Simulation summary

formula & space group & method & refractive index n along [100] at λ = 589 nm & refractive index at 589 nm for light polarized along b & index of refraction for c-polarized light (589 nm) \\
\hline
BaLaAuTeSe2 & Cmcm & r²SCAN+rVV10 shifted to the HSE06 gap & 3.15 & 3.00 & 3.07 \\